We ran HSE06 on Sr2PbMnCl8 (P2/m) and found that its maximum magnitude of the atomic-sphere moment μ(Mn) is 4.53 Bohr magnetons.
We ran r2SCAN on BaIr4In12 (Im-3m) and found that its single-crystal elastic constant C11 is 180 GPa, its single-crystal elastic constant C12 is 5.2 GPa and its single-crystal elastic constant C44 is 6.3 GPa.
We ran r2SCAN shifted to the HSE06 gap on SrAuSe2O6 (C2/c) and found that its refractive index n at 23° from [100] (λ = 589 nm) is 1.80, its 589 nm refractive index for polarization 25° off the c-axis is 2.00 and its refractive index along the b axis at 589 nm is 2.53.
We ran r2SCAN on Na3Pu3VS8 (R-3m) and found that its absolute value of the nuclear quadrupole coupling constant of vanadium is 7.42 MHz and its highest V NQR frequency is 1.59 MHz.
We ran r2SCAN shifted to the HSE06 gap + spin-orbit coupling on Cs2NaBiCl6 (R-3) and found that its n(E ⊥ c) at 589 nm is 1.89 and its real part of the refractive index for E ∥ c at 589 nm is 1.88.
We ran r2SCAN+rVV10 on LaPdBi (P63mc) and found that its density of states at the Fermi energy is 0.074 per eV per atom.
When La2RhPtZn4 (Amm2) is calculated with r2SCAN (remark: metallic, and in good metals electrons carry most of the heat), the ratio of bulk modulus to shear modulus is 3.40, the longitudinal wave velocity is 3.51 km/s, the transverse sound velocity is 1.61 km/s, the Debye velocity is 1.82 km/s, the ΘD is 199 K and the κL,min is 0.51 W/(m·K).
When Mn8Si2B3 (Pmmn) is calculated with r2SCAN, the volume per atom is 11 Å³/atom.
When C19H15NO5 (P-1) is calculated with r2SCAN+rVV10, the nitrogen electric field gradient (Vzz) is -6.73 ×10²¹ V/m², the (Vxx − Vyy)/Vzz at the N site is 0.04, the absolute value of the nuclear quadrupole coupling constant of nitrogen is 3.33 MHz and the highest N NQR frequency is 2.53 MHz.
When ordered Cd0.5Zn0.5Te (Cm) is calculated with r2SCAN+rVV10, the single-crystal elastic constant C46 is 5.4 GPa.
We ran r2SCAN+rVV10 on Ac2KCl7 (R-3m) and found that its Cl 3p-band center vs. VBM (occupied states) is -1.15 eV.
We ran r2SCAN + spin-orbit coupling on CdBiSe2Br (Pnma) and found that its r2SCAN+SOC band gap is 1.36 eV.